Computed values

Formula  Symmetry  Case  Functional  Remark  Result
lithium hexafluoroarsenate  R-3, No. 148  -  r²SCAN  -  isochoric specific heat at 298 K 0.783 J/(g K)
CoCaOS  P6_3mc, No. 186  at T = 600 K  r²SCAN  -  median free path (heat carriers) 11 nm; median speed (heat carriers) 2.9 km/s; median lifetime (heat carriers) 3.6 ps
MnTiS3O12  R3c, No. 161  -  r2SCAN+U and HSE06  signs depend on the cell's orientation  piezoelectric stress coefficient (e15) 0.05 C/m²; piezoelectric stress coefficient (e22) 0.16 C/m²; piezoelectric stress coefficient (e31) -0.06 C/m²; piezoelectric stress coefficient (e33) -0.07 C/m²
Mg2Na3P5O16  P2/c, No. 13  -  r²SCAN  -  rms displacement along one axis at 0 K (Na) 0.069 Å; rms displacement along one axis at 0 K (Mg) 0.052 Å; rms displacement along one axis at 0 K (P) 0.042 Å; rms displacement along one axis at 0 K (O) 0.060 Å